DFT results

crystal	space group	theory	remark	relative energy E_rel (reference: Amm2 structure) [meV/atom]
cubic perovskite BaO3Ti	-	WC	-	3.60
Sr2ZrTiO6	I4/m	PBE	-	-19.02
RbTaO3	R3m	PBE	-	0.21
ordered PbZr0.5Ti0.5O3	P4mm	PBE+U	doubtful: it includes the strain energy of another functional's geometry	-7.67